Computed values

crystal optics for second-harmonic generation (r2SCAN's bands, shifted to HSE06's gap) run on KBOS in P-6, wavelength: 1550 finished: birefringence Δn at 1550 nm = 0.086, min. phase-matched λ2ω = 316 nm